Computed values

| crystal | space group | system | theory | remark | result |
|---|---|---|---|---|---|
| Ni2RhTa | No. 38 | neutral missing Ni atom (site 1 of 3), supercell of 32 atoms | r2SCAN+rVV10 | - | density of electronic states g(E) within roughly 0.4 eV on either side of the Fermi level 0.476 states/eV per atom |
| NbTi3O8 | Cm | neutral O vacancy (site 6 of 8), 36-atom cell | DFT (r2SCAN) | - | density of electronic states g(E) within roughly 0.4 eV on either side of the Fermi level 0.464 states/eV per atom |
| L12 TaRh3 | Pm-3m | Sn substituting for Rh, 1 in 24 | DFT (r2SCAN) | - | density of electronic states g(E) within roughly 0.4 eV on either side of the Fermi level 0.526 states/eV per atom |
| Zn3CuNb2 | No. 194 | neutral missing Cu atom, supercell of 36 atoms | DFT (r2SCAN) | - | density of electronic states g(E) within roughly 0.4 eV on either side of the Fermi level 0.821 states/eV per atom |
| Au2YSi2 | No. 139 | Sb on the Si site, 1-in-10 replacement | DFT (LDA) | - | density of electronic states g(E) within roughly 0.4 eV on either side of the Fermi level 0.246 states/eV per atom |
| Ta4VHfSi4 | No. 83 | - | vdW-DF-C09 | - | density of electronic states g(E) within roughly 0.4 eV on either side of the Fermi level 0.535 states/eV per atom |
| CuCo | No. 156 | - | hybrid DFT (HSE06) | - | density of electronic states g(E) within roughly 0.4 eV on either side of the Fermi level 0.309 states/eV per atom; spin polarisation near the Fermi level -29.12 %; largest atomic spin magnetic moment 2.084 Bohr magnetons |
| GaLa3O | No. 221 | Cl on the O site, 1-in-8 replacement | DFT (r2SCAN) | - | density of electronic states g(E) within roughly 0.4 eV on either side of the Fermi level 0.688 states/eV per atom |
| MgSc3N | P1 | neutral Sc vacancy (site 2 of 6), 30-atom cell | hybrid DFT (HSE06) | - | density of electronic states g(E) within roughly 0.4 eV on either side of the Fermi level 0.644 states/eV per atom |
| Au4AgCu2 | Pbam | Li substituting for Au (12-fold site), 1 in 16 | MS-PBEl | - | density of electronic states g(E) within roughly 0.4 eV on either side of the Fermi level 0.300 states/eV per atom |
| AlTi3C | No. 166 | Nb on the Al site, 1-in-7 replacement | DFT-PBEsol | - | density of electronic states g(E) within roughly 0.4 eV on either side of the Fermi level 0.655 states/eV per atom |
| A15 AuTi3 | - | - | WC | - | density of electronic states g(E) within roughly 0.4 eV on either side of the Fermi level 1.114 states/eV per atom |
| AlB2-type HfB2 | No. 191 | Mn on the Hf site, 1-in-8 replacement | hybrid DFT (HSE06) | - | density of electronic states g(E) within roughly 0.4 eV on either side of the Fermi level 0.089 states/eV per atom; net μ_spin per cell 3.551 Bohr magnetons; largest atomic spin magnetic moment 3.992 Bohr magnetons |
| Mn3Cu4Ge2 | P-62m | - | BEEF-vdW | - | density of electronic states g(E) within roughly 0.4 eV on either side of the Fermi level 0.556 states/eV per atom; spin polarisation near the Fermi level -28.27 %; largest atomic spin magnetic moment 3.044 Bohr magnetons |
| Al4Ru5Ta | No. 2 | neutral missing Al atom (site 1 of 2), supercell of 30 atoms | DFT (r2SCAN) | - | density of electronic states g(E) within roughly 0.4 eV on either side of the Fermi level 0.713 states/eV per atom |
| B2 AlPt | - | - | DFT (LDA) | doubtful | density of electronic states g(E) within roughly 0.4 eV on either side of the Fermi level 0.349 states/eV per atom |
| AlV3 | No. 223 | - | WC | - | density of electronic states g(E) within roughly 0.4 eV on either side of the Fermi level 1.498 states/eV per atom; spin polarisation near the Fermi level -1.23 %; largest atomic spin magnetic moment 0.051 Bohr magnetons |
| Ni2Co5Mn3 | No. 123 | - | DFT (LDA) | not the ground state | density of electronic states g(E) within roughly 0.4 eV on either side of the Fermi level 1.571 states/eV per atom; spin polarisation near the Fermi level -7.40 %; largest atomic spin magnetic moment 1.568 Bohr magnetons |
| MnNb2Ta2 | No. 139 | neutral missing Ta atom, supercell of 25 atoms | SCAN | - | density of electronic states g(E) within roughly 0.4 eV on either side of the Fermi level 0.964 states/eV per atom |
| W2Ta2Se7Te | No. 6 | Nb on the Ta site (next to 6 Se), x_Nb = 25% | MS0 | - | density of electronic states g(E) within roughly 0.4 eV on either side of the Fermi level 0.460 states/eV per atom |
| HfY2P3 | No. 164 | Sr on the Y site, 1-in-8 replacement | DFT-PBEsol | - | density of electronic states g(E) within roughly 0.4 eV on either side of the Fermi level 0.233 states/eV per atom |
| Ni7Al | Fm-3m | Cd substituting for Al, 1 in 4 | DFT (LDA) | - | density of electronic states g(E) within roughly 0.4 eV on either side of the Fermi level 1.394 states/eV per atom; spin polarisation near the Fermi level -32.98 %; net μ_spin per cell 10.38 Bohr magnetons; largest atomic spin magnetic moment 0.413 Bohr magnetons |
| Y8ZnP3Te4 | R-3m | Se substituting for P, 1 in 6 | hybrid DFT (HSE06) | - | density of electronic states g(E) within roughly 0.4 eV on either side of the Fermi level 0.337 states/eV per atom |
| InBa3Sb2O9 | No. 164 | - | DFT (r2SCAN) | - | density of electronic states g(E) within roughly 0.4 eV on either side of the Fermi level 0.053 states/eV per atom |
| Al3Ni2CoZr3 | No. 189 | - | vdW-DF3-opt2 | - | density of electronic states g(E) within roughly 0.4 eV on either side of the Fermi level 0.719 states/eV per atom |
| Cu2ScMg | No. 123 | Zn on the Cu site, 1-in-16 replacement | DFT-PBEsol | - | density of electronic states g(E) within roughly 0.4 eV on either side of the Fermi level 0.531 states/eV per atom |
| In3Rh2Hf3 | No. 157 | - | DFT (r2SCAN) | - | density of electronic states g(E) within roughly 0.4 eV on either side of the Fermi level 0.414 states/eV per atom |
| Au5Rh3Ti | No. 44 | - | DFT-PBEsol | - | density of electronic states g(E) within roughly 0.4 eV on either side of the Fermi level 0.761 states/eV per atom; mixing energy relative to TiRh8 and TiAu8 in the I4/mmm structure 2.201 meV/atom |
| MoTi4C4N | No. 166 | neutral Ti-on-Mo antisite defect, supercell of 40 atoms | DFT-PBEsol | - | density of electronic states g(E) within roughly 0.4 eV on either side of the Fermi level 0.314 states/eV per atom |
| Cr2Sr3O8 | No. 166 | neutral missing Cr atom, supercell of 26 atoms | DFT-PBEsol | - | density of electronic states g(E) within roughly 0.4 eV on either side of the Fermi level 0.496 states/eV per atom; spin polarisation near the Fermi level 11.11 %; net μ_spin per cell 4.463 Bohr magnetons; largest atomic spin magnetic moment 0.885 Bohr magnetons |
| Fe2S3 | No. 167 | - | PBEsol+SOC | - | density of electronic states g(E) within roughly 0.4 eV on either side of the Fermi level 0.725 states/eV per atom |
| Sn2InNi3 | No. 191 | neutral missing In atom, supercell of 36 atoms | DFT-PBEsol | - | density of electronic states g(E) within roughly 0.4 eV on either side of the Fermi level 0.490 states/eV per atom |